Simulation summary

Crystal & Symmetry & Method & Theoretical E$_g$ (direct) [eV] \\
\hline
BaClI & P4/nmm & DFT-PBEsol & 3.441 \\